First-principles data

electron-induced dipolar dissociation of gaseous CO(OH)2 into O⁻ and C(OH)2⁺, parent molecule: carbonic acid | PBE0-D3(BJ)//ωB97X-D3(BJ) (remark: not checked against measurements) | Eth (thermochemical, 0 K) 14.22 eV
YNi12B6 in No. 166, geometry optimized at the r²SCAN level | HSE06 + Boltzmann transport with a constant relaxation time (remark: the same calculation in r2SCAN missed its lab check on Hall coefficients for a constant mean free path) | ordinary Hall effect (OHE) coefficient in a weak a-axis magnetic field at 295 K (negative for electrons) -0.184 ×10⁻¹⁰ m³/C | ordinary Hall resistivity per unit field ρH/B at 295 K for weak B along c (negative for electron-like conduction) 0.735 ×10⁻¹⁰ m³/C | 295 K ordinary Hall coeff. (low field, avg. over directions, − for electrons, + for holes) 0.122 ×10⁻¹⁰ m³/C
isolated neutral P–Sr atom pair, ΔE = E_pair − ΣE_atom, lowest electronic state identified | scalar-relativistic MP2 (remark: not checked against measurements) | pair interaction energy at an interatomic distance of 0.5 Å 1149.2 eV | pair interaction energy at an interatomic distance of 0.6 Å 648.1 eV | pair interaction energy at an interatomic distance of 0.7 Å 399.6 eV | pair interaction energy at an interatomic distance of 0.8 Å 264.2 eV | pair interaction energy at an interatomic distance of 0.9 Å 179.4 eV | pair interaction energy at an interatomic distance of 1 Å 121.2 eV
CF3COOH adsorbed on hydroxylated α-Al2O3(0001), with 15.3 bridging OH per nm², coverage 0.73 per nm², intact | HSE06-D3//r2SCAN+rVV10 (remark: not checked against measurements; partly dissociated, with a bond stretched by over 18%) | adsorption energy (negative if bound) -1.16 eV
NHNH* → NHN* + H* on Mo(110) | harmonic transition-state theory on optB88-vdW//rev-vdW-DF2 (remark: the same calculation in rev-vdW-DF2 missed its lab check on barriers) | log10 kf(200 °C) in s⁻¹ 2.3 | log10 kf(300 °C) in s⁻¹ 4.3 | log10 kf(400 °C) in s⁻¹ 5.7 | log10 of the reverse rate coefficient in s⁻¹ per surface site at 300 °C, for unit coverages of the reacting species -1.1 | log₁₀ of the surface reaction probability per collision from the gas phase at 300 °C 0.0
O(2×2)/Ru(0001) surface with hcp-site O at 1/4 ML coverage, W atom (bonded to 6 C, and to 3 Ru of the surface) of intact adsorbed W(CO)6, θ = 0.99 nm⁻² | r2SCAN ΔSCF on r2SCAN+rVV10 geometries (remark: its lab check passed, but had no case like this; its calibration, in a metal, may not carry over; at best metastable, as a reacted form is lower; less sure for a transition metal in a compound) | W 4f7/2 core-level binding energy relative to EF (calibrated against one experimental peak) 31.35 eV
an O vacancy near the interface of amorphous Al2O3 on amorphous SiO2, 2.6 Å into the amorphous Al2O3 from interface 1, at a site bonded to 3 Al | HSE06 hybrid DFT (remark: one site in one model; this method missed its lab check; includes rebonding) | optical (vertical) transition level ε_opt(+1→0) with respect to the valence band maximum of amorphous Al2O3 5.51 eV | E_relax after vertical transition (+1 → 0) 1.63 eV | optical (vertical) transition level ε_opt(0→+1) with respect to the valence band maximum of amorphous Al2O3 1.30 eV | E_relax after vertical transition (0 → +1) 2.58 eV | ΔQ (+1/0) 8.3 amu^½ Å
the reaction SiH3Cl* → SiH3* + Cl* on Si-terminated TiSi(210) (axes b < c < a) | rev-vdW-DF2 | breaking Si-Cl bond distance at the TS 2.67 Å | magnitude of the TS imaginary frequency with the slab atoms held fixed 119 cm^-1 | transition-state net Bader charge of the adsorbate -0.83 e | ZPVE correction to the forward barrier height -0.02 eV